vdW-DF-cx predicts that neutral Se on the Te site (SeTe) (site 1 of 4) in ZrHfSe₂Te₂ (Pm, No. 6) (24-atom cell, from the pure elements) (remark: doubtful: it includes the strain energy of another functional's geometry) has a formation energy of -0.73 eV.
r2SCAN predicts that a neutral O interstitial in V5P3N (P63/mcm) (36-atom cell, from the pure elements) has a formation energy of 2.19 eV.
LDA predicts that a neutral vacancy on the Se sublattice (VSe) (site 4 of 6) in Pt₄SSe₆Te (Cm, No. 8) (24-atom cell, from the pure elements) (remark: doubtful: it includes the strain energy of another functional's geometry) has a formation energy of 2.00 eV.
PBEsol gives neutral Mo on the Cr site (MoCr) in Cr₄MoNb (F4̄3m, No. 216) (24-atom cell, from the pure elements) a formation energy of 0.52 eV.
LDA gives a neutral In vacancy (next to 4 P) in In2Al6P5As3 (P3m1) (64-atom cell, from the pure elements) (remark: doubtful: it includes the strain energy of another functional's geometry) a formation energy of 3.90 eV.
LDA gives a neutral vacancy on the As sublattice (VAs) in GaIn₃N₂As₂ (Amm2, No. 38) (32-atom cell, from the pure elements) (remark: doubtful: it includes the strain energy of another functional's geometry) a formation energy of 0.71 eV.
N12 predicts that a neutral vacancy on the Se sublattice (VSe) (site 1 of 3) in W₃TaS₅Se₃ (P1, No. 1) (24-atom cell, from the pure elements) (remark: doubtful: it includes the strain energy of another functional's geometry) has a formation energy of 3.29 eV.
r2SCAN+rVV10 predicts that neutral O at an interstitial site (Oᵢ) in Rh₆MnSc (Pmmm, No. 47) (32-atom cell, from the pure elements) (remark: doubtful: it includes the strain energy of another functional's geometry) has a formation energy of -1.61 eV.
PBEsol gives a neutral vacancy on the Sc sublattice (VSc) (site 1 of 2) in Sc₂Te₃ (P1̄, No. 2) (30-atom cell, Te-rich) a formation energy of 1.13 eV.
PBEsol gives a neutral In-on-As antisite (site 2 of 5) in In7GaAs5Sb3 (R3m) (48-atom cell, from the pure elements) (remark: doubtful: it relaxed to a cell whose proportions differ from the given one's by over 8%) a formation energy of 1.85 eV.
SevenNet-0 (machine-learned potential) predicts that neutral Hf on the Ti site (HfTi) in Mo₂TiHfN₂ (Pm, No. 6) (24-atom cell, from the pure elements) has a formation energy of 0.28 eV.
SCAN+rVV10 gives a neutral V interstitial in BeV2O6 (C2) (36-atom cell, from the pure elements) (remark: doubtful: it includes the strain energy of another functional's geometry) a formation energy of -3.17 eV.
r2SCAN gives neutral H at an interstitial site (Hᵢ) in Sc₃SiS₂ (Immm, No. 71) (30-atom cell, from the pure elements) a formation energy of 0.49 eV.
rev-vdW-DF2 predicts that neutral In on the Ga site (InGa) (next to 4 N) in Ga₃In₃N₄As₂ (Cm, No. 8) (36-atom cell, from the pure elements) (remark: doubtful: it includes the strain energy of another functional's geometry) has a formation energy of 0.10 eV.
SCAN+rVV10 predicts that neutral Ag on the In site (AgIn) (site 3 of 5) in SnIn₅Ag₃ (Cm, No. 8) (27-atom cell, from the pure elements) (remark: doubtful: it includes the strain energy of another functional's geometry) has a formation energy of 0.12 eV.
r2SCAN predicts that a neutral vacancy on the O sublattice (VO) (site 8 of 10) in NbTa₃O₁₀ (P1, No. 1) (28-atom cell, from the pure elements) has a formation energy of 6.57 eV.
PET-OMat-S (machine-learned potential) predicts that a neutral vacancy on the Mn sublattice (VMn) (next to 1 Cr and 6 Te) in CrTiMn₂Te₆ (R3, No. 146) (30-atom cell, from the pure elements) has a formation energy of 0.49 eV.
MACE-MPA-0 (machine-learned potential) gives a neutral H interstitial in AgGeTaO5 (C2/c) (32-atom cell, from the pure elements) a formation energy of -0.18 eV.
LDA gives neutral Nb on the Te site (NbTe) (site 2 of 4) in W₃NbSe₄Te₄ (Pm, No. 6) (24-atom cell, from the pure elements) (remark: doubtful: it includes the strain energy of another functional's geometry) a formation energy of 2.77 eV.
r2SCAN+rVV10 predicts that a neutral Ni vacancy (site 1 of 3) in IrCo2Ni3Si6 (Pmm2) (48-atom cell, from the pure elements) (remark: doubtful: it includes the strain energy of another functional's geometry) has a formation energy of 1.45 eV.
HSE06 gives neutral Li on the Al site (LiAl) (site 1 of 2) in LiHAlPO₅ (P1̄, No. 2) (36-atom cell, from the pure elements) (remark: doubtful: it includes the strain energy of another functional's geometry) a formation energy of 9.28 eV.
HSE06+D3(BJ) gives a neutral Sb interstitial (Sbᵢ) in Sb₄Se₃ (R3̄m, No. 166) (28-atom cell, Sb-rich) (remark: doubtful: it includes the strain energy of another functional's geometry) a formation energy of 1.78 eV.
r2SCAN predicts that a neutral vacancy on the O sublattice (VO) (3-fold site) in MnBaS₂O₈ (R3̄, No. 148) (36-atom cell, from the pure elements) has a formation energy of 3.06 eV.
SevenNet-0 (machine-learned potential) gives neutral Os on the Sb site (OsSb) in OsNbSb (F4̄3m, No. 216) (24-atom cell, from the pure elements) a formation energy of 1.58 eV.
r2SCAN+rVV10 gives a neutral Se vacancy (site 2 of 4) in Hf3ZrS2Se6 (Cm) (36-atom cell, from the pure elements) (remark: doubtful: it includes the strain energy of another functional's geometry) a formation energy of 3.63 eV.
r2SCAN gives neutral Ca on the In site (CaIn) (6-fold site) in In₆Pd₆Ca (C2/m, No. 12) (26-atom cell, from the pure elements) a formation energy of 0.19 eV.
BEEF-vdW predicts that neutral vanadium on the Ti site in V₂TiBaO₈ (C2/m, No. 12) (48-atom cell, from the pure elements) (remark: doubtful: it includes the strain energy of another functional's geometry) has a formation energy of 2.38 eV.
HSE06 predicts that neutral Sn on the Zr site (SnZr) (6-fold site) in SnNiZr₁₀Sb₄ (C2, No. 5) (32-atom cell, from the pure elements) (remark: doubtful: it includes the strain energy of another functional's geometry) has a formation energy of 1.58 eV.
r2SCAN+rVV10 predicts that a neutral Mo interstitial (Moᵢ) in ReVMo₂Te₈ (Imm2, No. 44) (24-atom cell, from the pure elements) (remark: doubtful) has a formation energy of 1.59 eV.
LDA gives a neutral vacancy on the Zr sublattice (VZr) in ZrHfCGe (P6̄m2, No. 187) (32-atom cell, from the pure elements) (remark: doubtful: it includes the strain energy of another functional's geometry) a formation energy of 5.11 eV.
r2SCAN+D3(BJ) predicts that a neutral vacancy on the Hg sublattice (VHg) in HgO (C2/c, No. 15) (36-atom cell, Hg-rich) has a formation energy of 2.54 eV.
r2SCAN predicts that neutral vanadium on the Ta site (site 3 of 5) in VTa₅C₃ (P3m1, No. 156) (36-atom cell, from the pure elements) has a formation energy of 0.42 eV.